Computed values

We ran LAK on r²SCAN geometries on an O atom (bonded to 2 In and 2 Zn at 2.01 to 2.17 Å) in amorphous ternary oxide containing indium and zinc in a mole ratio of 1 to 2 (defect-free, quenched sample 6) (remark: such values missed their lab check; a learned potential made the glass) and found that its C_Q(¹⁷O) is -1.15 MHz.

We ran optB88-vdW//rev-vdW-DF2 on CHCHO* → CHCO* + H* on Ir(100) (remark: the same calculation in rev-vdW-DF2 missed its lab check; the saddle has no imaginary mode on a rigid slab; the saddle is mainly another motion than the bond's breaking) and found that its activation barrier relative to the adsorbed reactant is 0.63 eV.